Computed values

* reconstructed clean monoclinic HfO₂(001) in which each replaced O then gave way to 2 F, at 8.5 per nm², recoil ejection of HfF5 from the surface, kick away from the surface along its normal, on HfF₅ as a whole incl. bridging ligands, 1 Hf-O, 1 Hf-F and 5 F-Hf anchoring bonds, Hf 1.57 Å below the topmost atom, 1.06 nm² cell, 0 K: r²SCAN+rVV10 on r²SCAN geometries (remark: not checked against measurements) frozen-atom removal energy (to take neutral HfF5 far away with every atom frozen) 14.75 eV